When La15Cu16O45(BO3) [Cm] is calculated with r2SCAN+U, the bulk modulus is 160 GPa.
When Ni3GaB2 [C2/m] is calculated with r2SCAN meta-GGA, the ΔHf is -0.28 eV atom⁻¹.